{"formula": "homogeneous gas-phase silylation step TaI5 + Si2Cl6 → Ta(SiCl3)I4 + SiCl3I", "xc": "ωB97X-D3(BJ)", "remark": "an atom bridges the metal and another atom in the product", "Ta-Si distance (new bond, first product) [Å]": 2.57, "MBO of the newly formed Ta–Si bond in product 1": 0.86, "Ta Hirshfeld charge (first product) [e]": 0.27}